Simulation summary

We ran DFT (r2SCAN) on Ca4PdSn8 (space group Pmm2, orthorhombic) and found that its CIELAB lightness L* is 83, its CIELAB a* is 2, its CIELAB b* is 9 and its chroma (C*ab) is 9.

When Cu2IrNiSc4 (space group R-3m, rhombohedral) is calculated with DFT (r2SCAN), the CIELAB lightness L* is 71, the CIELAB a* is -1, the CIELAB b* is 6 and the chroma (C*ab) is 6.

We ran DFT (r2SCAN) on IrNiSc3 (space group Pmmn, orthorhombic) and found that its CIELAB lightness L* is 76, its CIELAB a* is -2, its CIELAB b* is 4 and its chroma (C*ab) is 5.

We ran DFT (r2SCAN) on Pd5Au6Sn (space group Immm) and found that its CIELAB lightness L* is 81, its CIELAB a* is 1, its CIELAB b* is 6 and its chroma (C*ab) is 6.

When Au2Ca8Ni (space group C2/m, monoclinic) is calculated with DFT (r2SCAN), the CIELAB lightness L* is 86, the CIELAB a* is 0.00, the CIELAB b* is 4 and the chroma (C*ab) is 4.

When B4Ni2Ti (space group Immm, orthorhombic) is calculated with DFT (r2SCAN), the CIELAB lightness L* is 78, the CIELAB a* is 3, the CIELAB b* is 7 and the chroma (C*ab) is 8.

When As3HfY2 (space group I4/mmm, tetragonal) is calculated with DFT (r2SCAN), the CIELAB lightness L* is 65, the CIELAB a* is 0.00, the CIELAB b* is -4 and the chroma (C*ab) is 4.

We ran DFT (r2SCAN) on BaZn (space group Pm-3m, cubic) and found that its CIELAB lightness L* is 82, its CIELAB a* is -5, its CIELAB b* is -7 and its chroma (C*ab) is 8.

We ran DFT (r2SCAN) on Y4Mg3Pt2 (space group P2/m) and found that its CIELAB lightness L* is 77, its CIELAB a* is 0.00, its CIELAB b* is 4 and its chroma (C*ab) is 4.

We ran DFT (r2SCAN) on Pd5RhSc2 (space group Pbam, orthorhombic) and found that its CIELAB lightness L* is 80, its CIELAB a* is -4, its CIELAB b* is -8 and its chroma (C*ab) is 9.

We ran r2SCAN+rVV10 on BiTeY (space group I4/mmm, tetragonal) and found that its CIELAB lightness L* is 69, its CIELAB a* is -7, its CIELAB b* is -1 and its chroma (C*ab) is 8.

We ran DFT (r2SCAN) on Y4Cu2AuSb8 (space group I-42m) and found that its CIELAB lightness L* is 75, its CIELAB a* is 0.00, its CIELAB b* is -1 and its chroma (C*ab) is 1.

We ran DFT (r2SCAN) on BiCa2InN (space group P4/mmm, tetragonal) and found that its CIELAB lightness L* is 77, its CIELAB a* is 0.00, its CIELAB b* is -3 and its chroma (C*ab) is 3.

We ran DFT (r2SCAN) on Ca2MgPd2 (space group C2/c) and found that its CIELAB lightness L* is 82, its CIELAB a* is 1, its CIELAB b* is 17 and its chroma (C*ab) is 17.

We ran DFT (r2SCAN) on Ta4W3Ru (space group Pmmm) and found that its CIELAB lightness L* is 80, its CIELAB a* is 0.00, its CIELAB b* is 2 and its chroma (C*ab) is 2.

When Nb2VW8 (space group C2/m, monoclinic) is calculated with DFT (r2SCAN), the CIELAB lightness L* is 80, the CIELAB a* is 2, the CIELAB b* is 2 and the chroma (C*ab) is 3.